phi-AgIn2 (I4/mcm): theory against experiment

Band gap: calculated: TM 0.00 eV; DFT-PBE 0.00 eV; BEEF-vdW 0.00 eV; PBEsol+SOC 0.00 eV; PBEsol+D3(BJ) 0.00 eV; DFT-PBEsol 0.00 eV; LAK 0.00 eV; r2SCAN-L 0.00 eV; DFT (LDA) 0.00 eV; SG4 0.00 eV; DFT-r2SCAN 0.00 eV; DFT-HSE06 0.00 eV; r2SCAN+D4+SOC 0.00 eV; HSE12 0.00 eV | measured: 0 eV (C16, a metal, no gap)
Lattice constant a: calculated: DFT-PBE 6.949 Å; DFT-PBEsol 6.809 Å; DFT-r2SCAN 6.857 Å | measured: 6.87 Å (γ, CuAl2 type (C16))
Lattice constant c: calculated: DFT-PBEsol 5.6 Å; DFT-PBE 5.814 Å; DFT-r2SCAN 5.735 Å | measured: 5.615 Å (CuAl2 type); 5.6 Å (γ, CuAl2 type (C16))